1. P on Si's site with added H near the interface of nitrided SiO2 on the polar faces of 4H-SiC, nitrided SiO₂/4H-SiC interface 1 (Si face, (0001)), 3.3 Å into the 4H-SiC: DFT (r2SCAN) (remark: one site in one model; the passivant doesn't stay bonded at the defect; its depth differs with its charge; not checked against measurements) binding energy (positive if bound) relative to interstitial H 4.9 Å into the 4H-SiC, Fermi level at the VBM of 4H-SiC -0.10 eV
2. CuPd [Pm3̄m], under uniaxial tension along [111], all other stress components relaxed: DFT (r2SCAN) volume strain ε_V in tension at ε = 1% 0.5 %, volume strain ε_V in tension at ε = 2.5% 1.2 %, volume strain ε_V in tension at ε = 5% 2.3 %, volume strain ε_V in tension at ε = 7.5% 3.5 %
3. hydroxylated m-HfO₂(1̄11) with 2.3 terminal and 2.3 bridging OH groups per nm², band of the antisymmetric S-O stretch of O bonded to Hf and S (one mode per cell) at the reacting site after the step OH* + MeSO3H → O3SMe* + H2O, slab model with a cell area of 1.3 nm²: rev-vdW-DF2 (remark: the product may have lower forms) average length of the stretching bonds 1.495 Å
4. (0001) face of wurtzite-structure ZnO after hydroxylation, carrying 5.6 OH bridges per nm², surface O atom (bonded to H and Zn; accepting an H bond from O; 0.7 Å above the adsorbate-free surface's top heavy atom) beside intact adsorbed H2S, 0.92 nm⁻² coverage: r2SCAN on r2SCAN+rVV10 geometries (remark: the slab has an unscreened polarization field; at best metastable, as a reacted form is lower; a bond of the surface opens) ground-state q_Bader(O) -1.26 e, atoms-in-molecules (AIM) charge on O with the core vacancy present and its charge counted -0.80 e